Task: estimate the r2SCAN result for V2Ga (Fmmm).
Answer: DOS within ~0.4 eV of EF 0.866 states/eV per atom

Task: estimate the AM05 result for a neutral W vacancy (site 1 of 3) in W3MoO8 (Cm) (36-atom cell).
Answer: DOS within ~0.4 eV of EF 0.274 states/eV per atom

Q: What does HISS give for molybdenum iridium silicide (MoIrSi) (Pnma, orthorhombic)?
A: The DOS within ~0.4 eV of EF is 0.308 states/eV per atom.

Q: What does PBEsol give for Al3Zn2LiNi3Sc3 (Imm2, orthorhombic)?
A: The DOS within ~0.4 eV of EF is 0.511 states/eV per atom, the modulus of rigidity (Hill average) is 52.53 GPa, the polycrystalline Young's modulus (Hill) is 136.1 GPa, the ω_max(Γ) of the simulation cell is 450.7 cm-1, the mixing energy relative to ScNiZnAl and ScNiLiAl in the F-43m structure is -6.706 meV per atom and the Poisson's ratio (Hill) is 0.295.

Task: estimate the WC result for MgZrGa6 (P4/mmm).
Answer: DOS within ~0.4 eV of EF 0.366 states/eV per atom

Task: estimate the r2SCAN result for palladium gold telluride (Pd5Au2Te) (C2/m, monoclinic).
Answer: DOS within ~0.4 eV of EF 0.593 states/eV per atom

Q: What does PBEsol give for Zr7NbNi intermetallic (Fmm2, orthorhombic)?
A: The DOS within ~0.4 eV of EF is 1.356 states/eV per atom.

Q: What does HSE06 give for the neutral Ti vacancy (site 1 of 2) in aluminum titanium carbide (Al4Ti3C6) (R-3m, rhombohedral) (supercell of 52 atoms)?
A: The DOS within ~0.4 eV of EF is 0.181 states/eV per atom.